{"formula": "CaMnF6", "sg": "P312", "xc": "AK13", "largest spin moment on one atom [μB]": 2.869}
{"formula": "LaBaTe₂(112̄0) surface", "sg": "R3̄m", "case": "9.3 Å thin film", "xc": "HSE06 hybrid DFT", "density of states within about 0.2 eV of the Fermi level [states/eV per atom]": 0.434}